Relaxed structures from a DFT study of Al on Ge's site next to Y on Ge's site in GeO2 (P3121)

They can include metastable forms and reference structures, such as a clean host or a free molecule. Learned potentials proposed many of the starting structures, and made any amorphous part.

A periodic cell (AlGe40O84Y, charge -2), relaxed in HSEsol:
126
Lattice="-2.4967 4.3243 -11.2902 12.4833 -4.3243 0 -9.9866 -8.6487 0" pbc="T T T"
Ge 1.34 -6.327 -11.273
Ge -3.635 -6.243 -11.268
Ge -6.091 -2.026 -11.239
O -1.736 -0.385 -10.97
O 8.118 -0.035 -11.006
O 0.77 -4.778 -10.765
O -4.306 -4.714 -10.787
O -6.7 -0.479 -10.761
O 3.253 -0.428 -10.769
O -9.241 -4.76 -10.747
O -1.235 -2.995 -9.995
O 3.763 -3.038 -9.97
O -4.154 1.858 -9.964
O 1.23 -7.38 -9.901
O -6.326 -3.12 -9.915
O 1.243 1.288 -9.934
O -3.764 -7.205 -9.843
Ge 7.274 0.061 -9.524
Ge -10.234 -4.357 -9.381
Ge -5.266 -4.385 -9.379
Ge -0.249 -4.289 -9.445
Ge 4.813 -4.297 -9.42
Ge 2.255 -0.007 -9.413
Y -3.068 0.203 -9.444
O -6.29 -5.706 -8.907
O -1.266 -5.583 -8.908
O 3.779 -5.566 -8.86
O 1.244 -1.313 -8.908
O 6.117 -1.07 -8.862
O -4.141 -1.506 -8.812
O -1.199 2.984 -8.813
O -1.717 -8.213 -8.124
O -9.228 -3.862 -8.05
O 0.739 -3.889 -8.069
O 5.806 -3.79 -8.1
O -4.316 -4.101 -7.953
O 3.206 0.396 -8.016
O -1.741 0.442 -7.816
Ge -1.148 -6.686 -7.572
Ge 6.402 -2.233 -7.621
Ge -6.117 -6.733 -7.522
Ge 3.864 -6.663 -7.524
Ge -3.759 -2.499 -7.508
Ge 1.332 -2.359 -7.53
Ge -1.08 1.931 -7.416
O -2.074 -2.63 -7.064
O 8.024 -2.503 -7.062
O -4.498 -6.999 -6.982
O 0.484 -6.9 -7.024
O -6.997 -2.586 -6.981
O 2.967 -2.587 -7.003
O 0.589 1.783 -6.949
O -2.015 -6.065 -6.196
O 2.978 -6.024 -6.174
O 0.429 -1.734 -6.193
O 5.513 -1.724 -6.2
O 0.552 -10.252 -6.104
O -6.91 -6.045 -6.133
O -4.482 -1.931 -6.018
Ge -3.64 -6.298 -5.651
Ge 1.343 -6.27 -5.658
Ge -1.223 -1.968 -5.711
Ge 3.885 -1.948 -5.677
Ge 8.89 -1.893 -5.681
Ge -8.539 -6.253 -5.591
Ge 6.342 -6.342 -5.581
O -1.761 -9.034 -5.142
O 3.318 -9.043 -5.097
O -4.262 -4.781 -5.105
O 0.715 -4.754 -5.129
O 5.769 -4.785 -5.097
O -1.79 -0.454 -5.106
O 3.26 -0.431 -5.121
O -1.336 -3.07 -4.37
O 1.253 -7.357 -4.308
O -3.75 -7.343 -4.267
O -6.346 -3.119 -4.256
O 3.771 -3.022 -4.318
O 8.706 -2.985 -4.345
O -8.664 -7.317 -4.227
Ge -2.725 -8.638 -3.758
Ge 2.278 -8.641 -3.768
Ge -0.278 -4.293 -3.772
Ge 4.764 -4.318 -3.764
Ge 9.679 -4.305 -3.787
Ge -5.239 -4.348 -3.737
Ge 2.282 -0.027 -3.741
O 1.275 -9.944 -3.257
O 3.751 -5.623 -3.255
O 8.582 -5.532 -3.26
O -6.227 -5.662 -3.196
O -1.263 -5.614 -3.223
O 1.248 -1.303 -3.247
O 6.249 -1.293 -3.238
O 0.738 -3.852 -2.456
O 10.681 -3.842 -2.452
O -6.693 -8.27 -2.385
O -1.736 -8.214 -2.403
O 3.277 -8.226 -2.414
O -4.249 -3.855 -2.413
O 5.728 -3.88 -2.391
Ge 1.319 -10.996 -1.869
Ge -1.09 -6.693 -1.872
Ge 3.901 -6.701 -1.899
Ge 6.35 -2.353 -1.866
Ge -3.609 -2.309 -1.93
Ge -6.104 -6.738 -1.844
Ge 1.276 -2.328 -1.818
O -1.972 -2.386 -1.528
O 0.549 -6.966 -1.416
O 5.541 -6.912 -1.398
O 2.946 -2.595 -1.366
O 2.947 -11.26 -1.338
O -4.468 -6.946 -1.331
O 7.972 -2.592 -1.329
O 0.445 -10.222 -0.588
O -4.535 -10.365 -0.531
O -7.005 -6.117 -0.5
O -1.968 -6.096 -0.489
O 3.067 -6.102 -0.52
O 8.004 -6.033 -0.538
O 0.447 -1.64 -0.512
Ge 1.388 -6.213 -0.064
Al -1.259 -1.635 -0.112
Ge 6.385 -6.27 -0.022
Ge 3.816 -1.971 -0.012
